Computed values

vdW-DF-cx run on MnPtAl (P63/mmc) finished: density of states within about 0.2 eV of the Fermi energy = 0.605 states/eV per atom, electron spin polarization in an energy window around E_F = -38.47 %, maximum site-projected spin moment = 3.348 μB